{"compound": "C9H8N4", "space_group": "P42/n", "method": "HSE06", "calculated least direct gap [eV]": 7.38, "calculated band gap with spin-orbit coupling [eV]": 7.37}
{"compound": "C12H23NO4", "space_group": "Cc", "method": "r²SCAN+rVV10", "electron density of states mass [m_e]": 9.0, "effective density of conduction states at 300 K [per cm³]": 6.8e+20, "distance to the next conduction band [eV]": 0.11, "hole mass [m_e]": 30, "hole density of states mass [m_e]": 19, "effective density of valence states at 300 K [per cm³]": 2.1e+21}